At the DFT-PBEsol level, neutral antisite Al on the Zr sublattice (site 3 of 3) in Al6OZr10 [#162] (34-site supercell, all Δμ = 0 relative to the elemental phases) (remark: doubtful: it includes the strain energy of another functional's geometry) shows a defect formation enthalpy ΔHf of -0.05 eV. According to DFT-PBEsol, a film with its surfaces parallel to the (110) planes of lead(II) selenide (~9 Å thick) has a conduction band minimum below the vacuum level of 3.73 eV. At the DFT-PBE level, a film with its surfaces parallel to the (110) planes of tungsten disilicide (about 11 Å thick, with molybdenum in place of the outermost tungsten) shows a work function φ of 4.08 eV. According to DFT-PBEsol, the (1 1 0) surface plane of zincblende aluminum arsenide [#216] (12.2 Å thick layer) has a conduction band minimum below the vacuum level of 4.44 eV. Experimentally, AlAs (F-43m) has an electron affinity of 3.5 eV (300 K). At the PET-OMAD-S+D3(BJ) (machine-learned potential) level, Cd3Hg2SeTe4 [I-4m2] shows a bulk modulus B of 47 GPa. At the DFT-PBEsol level, a Te atom occupying an As lattice site (site 5 of 6) in Al2As6Ga5P [#8] (sublattice concentration 1/18) (remark: doubtful) shows a substitutional energy of 0.96 eV. At the GFN1-xTB (tight binding) level, CGe7 [#215] shows a bulk modulus B of 84 GPa. At the DFT (r2SCAN) level, the (0001) surface plane of Sn2W [#180] (12.5 Å thick layer) shows a work function φ of 4.16 eV. At the DFT-PBEsol level, HgZnSe2O8 [Pm] shows a formation energy per atom of -0.75 eV/atom. According to PBE+D3(BJ), a Sb atom occupying a Bi lattice site (site 2 of 3) in nevskite (bismuth monoselenide) [#164] (16.7% Sb doping) has an a-axis length of 4.197 angstrom, a cell parameter along the c axis of 22.57 angstrom, a mean dopant-site bond length (CN = 6) of 2.918 angstrom and a change in average atomic volume of -1.446 %. At the DFT (r2SCAN) level, MgZnSiGeO6 [R3] shows a me* of 0.36 mₑ. At the r2SCAN+rVV10 level, the (0 1 0) surface plane of NbSi4W [#65] (4.0 Å thick layer) shows a density of states within about 0.2 eV of the Fermi energy of 0.962 states/eV per atom. At the DFT-PBEsol level, Cd substituting for Al (site 2 of 2) in InGa3Al2N6 [P3m1] (1 in 6) shows an a-axis length of 3.235 angstrom, a cell parameter along the c axis of 15.84 angstrom, a mean dopant-site bond length (CN = 4) of 2.217 angstrom and a change in average atomic volume of 2.250 %. According to SCAN, a La atom occupying a Ba lattice site in BaGeO6SrZr [#216] (sublattice concentration 1/4) (remark: doubtful: it includes the strain energy of another functional's geometry) has a substitutional energy of 0.98 eV. According to HSE06@PBE, the (11-20) surface plane of ordered Mg0.5Zn0.5S0.5Se0.5 [#156] (4.1 Å thick layer) has a VBM depth below vacuum of 7.05 eV. According to PBE+D3(BJ), an ultrathin sheet of BiSb3Se2Te4 [#8] (2 layers thick) has an average distance from each atom to its closest neighbor of 2.985 angstrom, a thickness d from the bottommost to the topmost atom of 17.02 angstrom and an average layer-to-layer distance of 9.890 angstrom. At the DFT-PBEsol level, the (110) surface of AgCuAl2 [P4mm] (7.9 Å film) shows an average distance from each atom to its closest neighbor of 2.616 angstrom, a slab thickness between the outermost nuclei of 6.228 angstrom and a minimum distance between any two atoms of 2.434 angstrom. At the HSEsol level, a F atom occupying an O lattice site in rutile (titania) (sublattice concentration 1/16) shows a theoretical largest Eg near the Fermi energy of 2.964 eV, a theoretical electronic gap between occupied and empty levels of 0.000 eV and a largest single-site spin moment (m_max) of 0.160 μB. Experiment gives undoped TiO2 (rutile, P42/mnm) a band gap of 3.0 eV (direct). According to PET-OMAD-S (machine-learned potential), a neutral Ag-on-Zn antisite in Li6AgZn [R-3m] (32-atom cell, from the pure elements) has a defect formation enthalpy ΔHf of -0.17 eV. According to DFT-PBEsol, the (1 0 0) surface plane of Ag3Li [#139] (8.0 Å thick layer) has a surface energy of 1.01 J m-2. According to DFT (LDA), the (1 1 0) surface plane of AgGeLi2 [#225] (8.7 Å thick layer) (remark: doubtful: it includes the strain energy of another functional's geometry) has a surface energy of 0.91 J m-2. According to DFT (r2SCAN), a neutral Zr vacancy in C3Hf2NZr2 [#166] (32-atom supercell) has a density of states within about 0.4 eV of the Fermi energy of 0.240 states/eV per atom. According to rigid-ion Morse (force field), ordered Mg0.5Zn0.5O [#115] has an atomic volume of 11.9 Å^3/atom. At the hybrid DFT (HSE06) level, the (010) surface of Sc2InN3 [Immm] (4.6 Å film) shows a theoretical minimum direct band gap of 2.769 eV.